{"formula": "4H-SiC", "sg": "No. 186", "case": "Se at the C position, ground-state structure at each charge state q", "xc": "HSE06", "remark": "not checked against measurements", "lowest principal elastic dipole moment at charge +2 and E_F = E_v (positive sign: defect expands the lattice) [eV]": 12.7, "intermediate principal component of the defect elastic dipole in charge state +2, Fermi energy at the valence-band maximum, positive for a defect that expands the host [eV]": 22.0, "largest principal elastic dipole component, q = +2, Fermi level referenced to and set at the VBM (positive sign for lattice dilation) [eV]": 22.0}
{"formula": "o-HfO₂", "sg": "No. 29", "case": "vacancy on the O sublattice, ground-state structure at each charge state q", "xc": "HSE06", "remark": "not checked against measurements", "lowest principal elastic dipole moment at charge +2 and E_F = E_v (positive sign: defect expands the lattice) [eV]": -5.7, "intermediate principal component of the defect elastic dipole in charge state +2, Fermi energy at the valence-band maximum, positive for a defect that expands the host [eV]": 1.2, "largest principal elastic dipole component, q = +2, Fermi level referenced to and set at the VBM (positive sign for lattice dilation) [eV]": 8.4}